Fe3Te8 (R-3), Ni substituting for Fe, 1 in 9 by r2SCAN meta-GGA => lattice parameter a 9.217 Å, unit-cell parameter c 11.02 Å, average distance from the dopant site to its 6 nearest neighbors 2.663 Å, volume change per atom -0.063 %
CsKCd₂P₂ (11-20) (P-3m1), 8.8 Å film by DFT (PBEsol) => electron affinity (EA) 2.58 eV
Sc₃HfCu₂ (P4/mmm) by vdW-DF => density of electronic states g(E) within roughly 0.2 eV on either side of the Fermi level 0.935 states/eV per atom
MnRuCoGa (F-43m), neutral Ru antisite on the Co site (Ru_Co), 32-atom cell by r2SCAN+rVV10 (remark: doubtful) => density of electronic states g(E) within roughly 0.4 eV on either side of the Fermi level 0.744 states/eV per atom, DOS spin polarization near EF 54.35 %, net spin magnetic moment per cell 25.08 Bohr magnetons, largest atomic spin magnetic moment 3.061 Bohr magnetons
LaPtSn (P31m), neutral Pt vacancy (next to 3 La and 6 Sn), 27-atom cell by MGGAC => density of electronic states g(E) within roughly 0.4 eV on either side of the Fermi level 0.414 states/eV per atom
TiSnPtSe₆ (P312), isolated sheet, 1 layer by r2SCAN+rVV10 => energy of cleavage 0.28 J/m²
NbSb₁₃Te₂₁ (R3) by HSE06 hybrid DFT (remark: doubtful) => calculated largest energy gap near the Fermi level 0.427 eV, calculated gap between the highest occupied and lowest unoccupied levels 0.427 eV
MoO₂, (111) surface slab, about 8 Å thick by MGGAC => electron affinity (EA) 4.11 eV
RbGdSe₂ (R-3m) by HISS => largest atomic spin magnetic moment 7.035 Bohr magnetons
MgVCo₂ (P4/mmm) by DFT-LDA (remark: doubtful: it includes the strain energy of another functional's geometry) => formation energy 0.01 eV atom⁻¹
CaAuAl₂ (001) (Cmcm), 3.5 Å film by r2SCAN meta-GGA => work function Φ 3.92 eV
Nb₃Ru (100) (Immm), 9.6 Å film by DFT (PBEsol) => work function Φ 4.12 eV
CuGa₂AsSe₂ (010) (Cmc2₁), 6.8 Å film by HSE06 hybrid DFT => calculated bandgap energy 1.86 eV
Sc10Sn3Sb3 (P-62m), neutral Sc-on-Sn antisite, 32-atom cell by r2SCAN-L => density of electronic states g(E) within roughly 0.4 eV on either side of the Fermi level 0.967 states/eV per atom
Pb₄SnS₄Se (010) (Cm), 4.2 Å film by HSE06 hybrid DFT => average nearest-neighbor distance ⟨dNN⟩ 2.690 Å, film thickness measured between the outermost atomic centers 2.345 Å, minimum nearest-neighbour distance 2.613 Å
CaThI₆ (R-3), neutral interstitial Ca (Caᵢ), 32-atom cell, from the pure elements by r2SCAN meta-GGA => formation energy E_f -0.45 eV
YCuSe₂ (P2₁/c), neutral Li interstitial defect (Liᵢ), 32-atom cell, from the pure elements by r2SCAN meta-GGA => formation energy E_f 0.25 eV
Co₄NiAl₃ (Cmmm) by SOGGA11 (remark: doubtful: it includes the strain energy of another functional's geometry) => alloy formation enthalpy from the Cmmm parent compounds Co₅Al₃ and Ni₅Al₃ 9.552 meV atom⁻¹
Cs₂AuCuSe₂ (C2/m) by PET-OMAD-S (machine-learned potential) (remark: without LO-TO splitting) => highest optical phonon frequency at Γ 308 1/cm
MnAsSe₄, neutral Se antisite on the As site (Se_As) in a sheet, 36-atom cell by HSE06 hybrid DFT => work function Φ 5.53 eV
SnSi₈C (P1), P-for-Si substitution (P_Si) (site 1 of 8), 1 in 32 by GFN1-xTB (tight binding) => calculated gap between the highest occupied and lowest unoccupied levels 0.000 eV
Mg₂TaN₃ (110) (C2/c), 5.0 Å film by r2SCAN meta-GGA => valence band maximum below the vacuum level 4.58 eV
MgHgZn2S4 (R3m), (11-20) surface, 9.8 Å film by r2SCAN+SOC (remark: doubtful: it includes the strain energy of another functional's geometry) => γ_surf 0.41 J/m²
In₅GaSb₆ (P2), neutral vacancy on the In sublattice (V_In) (site 3 of 3), 24-atom cell by r2SCAN meta-GGA => mean outward relaxation of the nearest neighbours around the defect -0.238 Å, largest displacement of a host atom 0.322 Å
GaBPSb (P3m1), neutral Sb vacancy, 36-atom cell, from the pure elements by r2SCAN+rVV10 => formation energy E_f 4.18 eV
Ir₃Rh, (111) surface slab, about 9 Å thick by rev-vdW-DF2 (remark: doubtful) => density of electronic states g(E) within roughly 0.2 eV on either side of the Fermi level 1.132 states/eV per atom
Ta₅Mo₂ (0001) (R-3m), 19.5 Å film by r2SCAN meta-GGA => average nearest-neighbor distance ⟨dNN⟩ 2.703 Å, film thickness measured between the outermost atomic centers 18.20 Å, minimum nearest-neighbour distance 2.611 Å
CaSb3 (C2/m) by optB88-vdW => density of electronic states g(E) within roughly 0.4 eV on either side of the Fermi level 0.213 states/eV per atom
CaZnGa₃, (100) surface slab, about 8 Å thick by DFT-LDA => work function Φ 3.95 eV
CsRbH₂Cl₄ (I422) by HSE06 hybrid DFT => lattice parameter a 7.304 Å, unit-cell parameter c 8.797 Å, ρ 2.563 g/cm3, average nearest-neighbor distance ⟨dNN⟩ 2.049 Å, mean nearest-neighbour distance of Cl 1.551 Å
WRuO4 (Cmmm) by DFT (PBEsol) => density of electronic states g(E) within roughly 0.2 eV on either side of the Fermi level 0.464 states/eV per atom
HgZnSe₂ (P-4m2), Ag-for-Zn substitution (Ag_Zn), 1 in 8 by r2SCAN+SOC (remark: doubtful: it includes the strain energy of another functional's geometry) => substitutional energy 1.86 eV